Compound & Space group & Method & ΔEf [eV/atom] & measured \\
\hline
Sc₅Mn & #12 & r2SCAN meta-GGA & 0.02 & - \\
VRu4Ga3 & I4/mmm & r2SCAN meta-GGA & -0.45 & - \\
Bi7Sb5 & Cm & r²SCAN+rVV10 & -0.01 & - \\
CaNi₂PaO₆ & #4 & r²SCAN+U & -2.41 & - \\
Y₂CoPdAl₄ & #38 & r2SCAN meta-GGA & -0.66 & - \\
MnTi2NbO8 & Cmmm & r²SCAN+U & -2.93 & - \\
La₂CuBi₄ & #115 & r²SCAN+rVV10 & -0.75 & - \\
Ti2Rh4Zn3 & P-3m1 & r2SCAN meta-GGA & -0.70 & - \\
MgBr₂ & #166 & r²SCAN+rVV10 & -1.71 & MgBr2 (P-3m1): formation enthalpy = -519 kJ/mol (298 K) \\
KAgCoCl₆ & #5 & r²SCAN+U+rVV10 & -0.98 & - \\
Hg₂UCl₅ & #139 & r²SCAN+rVV10 & -1.48 & - \\
Ni2Mn3Sb(PO4)6 & P1 & r²SCAN+U & -2.15 & - \\